Calculated properties

r²SCAN+rVV10 gives lead tin telluride (PbSnTe₂) (P4/m) an atomic volume of 36.1 Å³ per atom.

r²SCAN gives Bi2W3O12 (Pca21) an atomic volume of 13.6 Å³ per atom.